First-principles data

aqueous [Pt(C2H7NO)2]²⁺, square planar, singlet, ligand bound by 2 alcohol OH and 2 amine N, protonated at coordinated alcohol O ×2; ligand, in any protonation state: ethanolamine by B3LYP-D4/C-PCM with no outer waters -> Pt-N(amino) bond length 2.032 Å, Pt–OH_alcohol distance to the ligand 2.090 Å